Calculated properties

Rb₃K₅Be₈O₁₂ (No. 6) | r²SCAN+rVV10 | formation energy: -2.32 eV/atom
ordered Mg₀.₈Cd₀.₂Te (No. 119) | HSE06 | formation energy: -0.95 eV/atom
EuNi₂Sb₂ (No. 139) | r2SCAN | formation energy: -0.59 eV/atom
ThCo₂As₂ (No. 139) | r2SCAN | formation energy: -0.72 eV/atom
Ag₃Bi₂O₆Cl (No. 162) | r²SCAN+rVV10 | formation energy: -0.65 eV/atom
WBr₂Cl₂ (No. 65) | r²SCAN+U+rVV10 | formation energy: -0.75 eV/atom
Ca2SiTeO6 (Cmc21) | r2SCAN | formation energy: -2.61 eV/atom
KCdSb (No. 194) | PBE | formation energy: -0.41 eV/atom
ScRhP (No. 62) | PBE | formation energy: -1.31 eV/atom
BiAu₃S₃ (No. 161) | r²SCAN+rVV10 | formation energy: -0.18 eV/atom
Sc₂CoSb₂ (No. 224) | r2SCAN | formation energy: -0.73 eV/atom
LiTlF₄ (No. 88) | optB86b-vdW | formation energy: -2.31 eV/atom